First-principles data

bare Si(100), with buckled dimers (p(2×2)), band of the symmetric C-H stretch of CH3 bonded to Si (3 modes per cell) at the reacting site after the step SiMe3Cl → SiMe3* + Cl*, 1.2 nm² cell
functional: rev-vdW-DF2
remark: not checked against measurements; the product may have lower forms
per-cell infrared absorption intensity for light polarized normal to the surface: 1.2 km/mol